First-principles data

Compound; System; Method; Maximum harmonic vibrational wavenumber [cm^-1]
[Mn(C₂H₇NO)₂(H₂O)₂]2+ (solvent: water); "distorted octahedral, sextet, ligand bound by 2 alcohol OH and 2 amine N, protonated at coordinated alcohol O ×2; ligand, in any protonation state: ethanolamine"; B3LYP-D4/C-PCM with no outer waters; 3830
[Sr(C₂HO₄)(H₂O)₆]⁺(aq); "dodecahedral, singlet, ligand bound by 2 carboxyl O, protonated at carboxyl O; ligand, in any protonation state: oxalate"; B3LYP-D4/C-PCM with no outer waters; 3852
[Cd(C₃H₂O₄)(OH)(H₂O)₃]⁻ anion in water; "distorted trigonal bipyramidal, singlet, ligand bound by 1 carboxyl O; ligand, in any protonation state: malonate"; B3LYP-D4/C-PCM with no outer waters; 3809
aqueous [MoO2(C6H4O2)2]²⁻; "distorted octahedral, singlet, ligand bound by 4 phenolic O; ligand, in any protonation state: catecholate"; B3LYP-D4/C-PCM with no outer waters; 3194